Na at the Cu(111)/TiN(111) coincidence interface with N-terminated TiN, areal solute density 1/0.66 nm⁻², commensurate 4:3 surface cells, θ = 30°, ε(TiN) = -2.4%, -2.4% by r2SCAN (remark: not checked against measurements; an idealized interface, with no sites tried inside the TiN; the two sides sheared, so it depends on the coverage) => free-surface segregation energy from a substitutional site in bulk Cu (negative if bound) (solute on the TiN fracture surface) -4.51 eV
Zn solute in the Σ19 (331)/[1-10] symmetrical tilt grain boundary of fcc Cu, 1.11 nm² per solute atom by r2SCAN (remark: not checked against measurements) => free-surface segregation energy from a substitutional site in bulk Cu (negative if bound) (solute at its most stable site on either fracture surface) -0.30 eV